DFT results

compound; space group; system; theory; remark; result
Cd5ZnS4Se2; No. 8; neutral Cd vacancy (V_Cd) (site 4 of 5), 24-atom cell; vdW-DF2; doubtful: the moment doesn't fit the electron count, so bands are partly filled on this k-mesh; "net μ_spin per cell 1.07 Bohr magnetons; maximum local spin moment 0.144 Bohr magnetons"
BaMnZnF6; No. 149; neutral interstitial Xe (Xe_i), 27-atom cell; r2SCAN; -; "net μ_spin per cell 15 Bohr magnetons; maximum local spin moment 4.593 Bohr magnetons"
Zn2SiO4-II; -; Cu substituting for Si (Cu_Si), 1 in 4; PBEsol; -; "net μ_spin per cell 2.997 Bohr magnetons; maximum local spin moment 0.961 Bohr magnetons"
Sr3Sc2O5Te; No. 123; P substituting for O (P_O) (4-fold site), 10% P; PBEsol; doubtful: the moment doesn't fit the electron count, so bands are partly filled on this k-mesh; "net μ_spin per cell 0.759 Bohr magnetons; maximum local spin moment 0.227 Bohr magnetons"
Cd2STe; No. 160; neutral Cd on the Te site (Cd_Te) (site 2 of 4), 48-atom cell; r2SCAN; doubtful: the moment doesn't fit the electron count, so bands are partly filled on this k-mesh; "net μ_spin per cell 1.556 Bohr magnetons; maximum local spin moment 0.168 Bohr magnetons"
NaLi2CrO4; I-42m; Ca substituting for Na, 1 in 4; AM05; -; "net μ_spin per cell 5 Bohr magnetons; maximum local spin moment 1.215 Bohr magnetons"
ScIn7N8; No. 12; C substituting for N (C_N) (site 1 of 4), 1 in 16; HSE06; doubtful; net μ_spin per cell 0.999 Bohr magnetons
MgMn2O4; No. 70; Ti substituting for Mn (Ti_Mn), 1 in 8; r2SCAN+rVV10; -; "net μ_spin per cell 3 Bohr magnetons; maximum local spin moment 4.175 Bohr magnetons"
SrCoO6At; P312; neutral H interstitial, 27-atom cell; PBEsol; -; "net μ_spin per cell 1 Bohr magnetons; maximum local spin moment 0.582 Bohr magnetons"
NbCrNi14; P4/mmm; Zn substituting for Ni (site 1 of 5), 1 in 28; PBEsol; doubtful; net μ_spin per cell 6.238 Bohr magnetons
InCrO2; R-3m; Ni substituting for Cr, 1 in 7; r2SCAN+rVV10; doubtful: the moment doesn't fit the electron count, so bands are partly filled on this k-mesh; "net μ_spin per cell 19.32 Bohr magnetons; maximum local spin moment 2.519 Bohr magnetons"
K3CrO8; No. 121; Ba substituting for K (Ba_K) (12-fold site), 1 in 6; LDA+U; -; "net μ_spin per cell 3 Bohr magnetons; maximum local spin moment 1.753 Bohr magnetons"
RbAgH2Br4; I222; S substituting for Br, 1 in 16; PBEsol; -; net μ_spin per cell 1 Bohr magnetons
Bi4Ta2O11; No. 2; Ge substituting for Ta (Ge_Ta) (site 2 of 2), 1 in 4; r2SCAN+D3(BJ); -; "net μ_spin per cell 1 Bohr magnetons; maximum local spin moment 0.188 Bohr magnetons"
In7GaTe2Se6; P3m1; neutral Ga-on-Se antisite (site 6 of 6), 48-atom cell; GAM; -; "net μ_spin per cell 0.998 Bohr magnetons; maximum local spin moment 0.152 Bohr magnetons"
Sc4GeO8; No. 12; neutral Sc vacancy (V_Sc) (4-fold site), 26-atom cell; PBEsol; doubtful; "net μ_spin per cell 1 Bohr magnetons; maximum local spin moment 0.778 Bohr magnetons"
CdGeO3 perovskite; No. 62; Ga substituting for Ge (Ga_Ge), 1 in 8; PBEsol; doubtful; "net μ_spin per cell 0.393 Bohr magnetons; maximum local spin moment 0.019 Bohr magnetons"
FrAg2CuSe2; No. 12; neutral Ag vacancy (V_Ag), 24-atom cell; PBEsol; doubtful; "net μ_spin per cell 0.336 Bohr magnetons; maximum local spin moment 0.052 Bohr magnetons"
zircon-type LuVO4; -; H substituting for O (H_O), 1 in 24; N12; -; "net μ_spin per cell 1 Bohr magnetons; maximum local spin moment 0.806 Bohr magnetons"
Cu6MoO8; No. 200; neutral interstitial He (He_i), 30-atom cell; HSE06; -; "net μ_spin per cell 16 Bohr magnetons; maximum local spin moment 1.403 Bohr magnetons"
Pt5NiAs; No. 47; Si substituting for As (Si_As), 1 in 4; r2SCAN; -; net μ_spin per cell 0.000 Bohr magnetons
Sn3O4; No. 14; Co substituting for Sn (Co_Sn) (6-fold site), 1 in 12; r2SCAN+rVV10; doubtful: the moment doesn't fit the electron count, so bands are partly filled on this k-mesh; "net μ_spin per cell 4.034 Bohr magnetons; maximum local spin moment 3.046 Bohr magnetons"
SiWO5; C2/c; Ga substituting for Si, 1 in 4; LDA; -; "net μ_spin per cell 0.983 Bohr magnetons; maximum local spin moment 0.079 Bohr magnetons"
CaTa2O6; C2/m; neutral Ta vacancy, 36-atom cell; MS1; -; "net μ_spin per cell 1 Bohr magnetons; maximum local spin moment 0.632 Bohr magnetons"
VNb4O12; No. 1; Ti substituting for Nb (Ti_Nb) (site 2 of 4), 1 in 8; PBEsol; -; "net μ_spin per cell 1 Bohr magnetons; maximum local spin moment 0.460 Bohr magnetons"
Zn2STe; No. 160; Sb substituting for S (Sb_S) (site 1 of 2), 1 in 8; HLE17; doubtful: the moment doesn't fit the electron count, so bands are partly filled on this k-mesh; "net μ_spin per cell 0.567 Bohr magnetons; maximum local spin moment 0.114 Bohr magnetons"
Nb2MoSi2; P4/mbm; Cr substituting for Mo, 1 in 6; vdW-DF; doubtful; net μ_spin per cell 1.824 Bohr magnetons
delta-Ga2O3; -; neutral Ga vacancy (V_Ga) (site 1 of 2), 40-atom cell; PBEsol; -; "net μ_spin per cell 3.001 Bohr magnetons; maximum local spin moment 0.425 Bohr magnetons"
ZrP2S6; No. 84; Pb substituting for P (Pb_P), 1 in 8; BLYP; -; "net μ_spin per cell 0.999 Bohr magnetons; maximum local spin moment 0.263 Bohr magnetons"
Na2ThAs2; No. 164; neutral Th vacancy (V_Th), 45-atom cell; r2SCAN; -; "net μ_spin per cell 4 Bohr magnetons; maximum local spin moment 0.361 Bohr magnetons"
beta-KP2SbSe6; -; neutral Se on the Sb site (Se_Sb), 40-atom cell; r2SCAN; -; "net μ_spin per cell 1 Bohr magnetons; maximum local spin moment 0.235 Bohr magnetons"
Rb2VMnF6; No. 225; Zr substituting for vanadium (Zr_V), 1 in 4; r2SCAN; -; "net μ_spin per cell 9.006 Bohr magnetons; maximum local spin moment 4.593 Bohr magnetons"